Simulation summary

compound; case; method; remark; segregation energy from a substitutional site in bulk Ru (negative if bound) [eV]
Cu impurity at the Ru(0001)/Ti(0001) CSL interface; substituting on the most open Ru site, one solute atom per 1.01 nm², matched at 16:13 surface cells, rotated by 13.9°, Ti strained by 2.2% and 2.2%; DFT (r2SCAN); "not checked against measurements; an idealized interface, with no sites tried inside the Ti"; -0.61